Calculated properties

| formula | space group | functional | average volume per atom [Å³ per atom] |
|---|---|---|---|
| Pd2Li13 | P-1 | r2SCAN | 17 |